{"compound": "PdTa2Te7", "space_group": "#12", "method": "r²SCAN+rVV10", "closest Ta–Te contact distance [angstrom]": 2.67, "closest Pd–Te contact distance [angstrom]": 2.70}
{"compound": "MgAgBr4", "space_group": "#2", "method": "r²SCAN+rVV10", "closest Ag–Br contact distance [angstrom]": 2.61, "closest Mg–Br contact distance [angstrom]": 2.61}
{"compound": "TiGa4O8", "space_group": "#12", "method": "r2SCAN meta-GGA", "closest Ga–O contact distance [angstrom]": 1.82, "closest Ti–O contact distance [angstrom]": 1.92}
{"compound": "GdOAt", "space_group": "P4/nmm", "method": "r²SCAN+rVV10", "closest Gd–O contact distance [angstrom]": 2.28, "closest Gd–At contact distance [angstrom]": 3.46}
{"compound": "V4Ba3O13", "space_group": "#15", "method": "r2SCAN meta-GGA", "closest V–O contact distance [angstrom]": 1.65, "closest Ba–O contact distance [angstrom]": 2.68}
{"compound": "inverse spinel dizinc stannate", "space_group": "#91", "method": "r2SCAN meta-GGA", "closest Zn–O contact distance [angstrom]": 1.97, "closest Sn–O contact distance [angstrom]": 2.03}
{"compound": "2H-silver aluminum oxide", "method": "r2SCAN meta-GGA", "closest Al–O contact distance [angstrom]": 1.92, "closest Ag–O contact distance [angstrom]": 2.11}
{"compound": "SnGeO4", "space_group": "#109", "method": "r2SCAN meta-GGA", "closest Ge–O contact distance [angstrom]": 1.87, "closest Sn–O contact distance [angstrom]": 2.02}
{"compound": "Sc6S5", "space_group": "#12", "method": "r2SCAN meta-GGA", "closest Sc–S contact distance [angstrom]": 2.52}
{"compound": "AgC2O2", "space_group": "#14", "method": "r²SCAN+rVV10", "closest C–O contact distance [angstrom]": 1.25, "closest Ag–O contact distance [angstrom]": 2.34}
{"compound": "AlPtTe4", "space_group": "#12", "method": "r²SCAN+rVV10", "closest Pt–Te contact distance [angstrom]": 2.70, "closest Al–Te contact distance [angstrom]": 2.76}
{"compound": "gallium orthovanadate (GaVO4)", "space_group": "#63", "method": "r2SCAN meta-GGA", "closest V–O contact distance [angstrom]": 1.65, "closest Ga–O contact distance [angstrom]": 1.96}
{"compound": "CdPoI", "space_group": "C2/m", "method": "r²SCAN+rVV10", "closest Cd–I contact distance [angstrom]": 2.85, "closest Cd–Po contact distance [angstrom]": 2.89}
{"compound": "Zr4GeN2", "space_group": "Cmcm", "method": "r2SCAN meta-GGA", "closest Zr–N contact distance [angstrom]": 2.24, "closest Zr–Ge contact distance [angstrom]": 2.67}
{"compound": "GdBr2F", "space_group": "#194", "method": "r²SCAN+rVV10", "closest Gd–F contact distance [angstrom]": 2.32, "closest Gd–Br contact distance [angstrom]": 3.02}
{"compound": "Al10MgO16", "space_group": "#160", "method": "r2SCAN meta-GGA", "closest Al–O contact distance [angstrom]": 1.75, "closest Mg–O contact distance [angstrom]": 1.92}
{"compound": "LiCrBr4", "space_group": "P2/m", "method": "r²SCAN+U+rVV10", "closest Cr–Br contact distance [angstrom]": 2.50, "closest Li–Br contact distance [angstrom]": 2.65}
{"compound": "Sn3In4O12", "space_group": "#1", "method": "r2SCAN meta-GGA", "closest Sn–O contact distance [angstrom]": 2.02, "closest In–O contact distance [angstrom]": 2.09}
{"compound": "Sc6Se2S3", "space_group": "#12", "method": "r2SCAN meta-GGA", "closest Sc–S contact distance [angstrom]": 2.54, "closest Sc–Se contact distance [angstrom]": 2.70}
{"compound": "rock-salt YAs", "space_group": "Fm-3m", "method": "r2SCAN meta-GGA", "closest Y–As contact distance [angstrom]": 2.91}
{"compound": "LiSbO2", "space_group": "#14", "method": "r²SCAN+rVV10", "closest Sb–O contact distance [angstrom]": 1.89, "closest Li–O contact distance [angstrom]": 1.91}
{"compound": "Cd4Te3Se", "space_group": "#215", "method": "r²SCAN+rVV10", "closest Cd–Se contact distance [angstrom]": 2.68, "closest Cd–Te contact distance [angstrom]": 2.81}
{"compound": "OsRbH2Br8", "space_group": "#2", "method": "r²SCAN+rVV10", "closest H–Br contact distance [angstrom]": 1.48, "closest Os–Br contact distance [angstrom]": 2.44, "closest Rb–Br contact distance [angstrom]": 3.66}
{"compound": "cubic perovskite strontium molybdenum trioxide", "method": "r2SCAN meta-GGA", "closest Mo–O contact distance [angstrom]": 1.99, "closest Sr–O contact distance [angstrom]": 2.82}
{"compound": "TaSeS", "space_group": "#160", "method": "r²SCAN+rVV10", "closest Ta–S contact distance [angstrom]": 2.47, "closest Ta–Se contact distance [angstrom]": 2.60}
{"compound": "HfScN2", "space_group": "#123", "method": "r2SCAN meta-GGA", "closest Hf–N contact distance [angstrom]": 2.25, "closest Sc–N contact distance [angstrom]": 2.25}
{"compound": "Zn2SrBa3", "space_group": "#99", "method": "r²SCAN+rVV10", "closest Sr–Zn contact distance [angstrom]": 3.38, "closest Ba–Zn contact distance [angstrom]": 3.44}
{"compound": "AgBS2", "space_group": "#161", "method": "r2SCAN meta-GGA", "closest B–S contact distance [angstrom]": 1.80, "closest Ag–S contact distance [angstrom]": 2.51}
{"compound": "6H-BaRuO3", "space_group": "P63/mmc", "method": "r2SCAN meta-GGA", "closest Ru–O contact distance [angstrom]": 1.99, "closest Ba–O contact distance [angstrom]": 2.88}
{"compound": "PtMgSe2", "space_group": "#71", "method": "r²SCAN+rVV10", "closest Pt–Se contact distance [angstrom]": 2.51, "closest Mg–Se contact distance [angstrom]": 2.69}
{"compound": "InNi2La2", "space_group": "#55", "method": "r2SCAN meta-GGA", "nearest-neighbour spacing d(Ni–Ni) [angstrom]": 2.45, "closest La–Ni contact distance [angstrom]": 2.93, "closest Ni–In contact distance [angstrom]": 2.95}
{"compound": "Y5TiN6", "space_group": "C2/m", "method": "r2SCAN meta-GGA", "closest Ti–N contact distance [angstrom]": 2.25, "closest Y–N contact distance [angstrom]": 2.37}